DFT results

With r2SCAN+rVV10, we obtain for Fm-3m YH2(110) on P63mc GaN(11-20), fit 3 (remark: this method failed a lab check: work of separation) a work of separation (WoS) of 1.53 J/m2.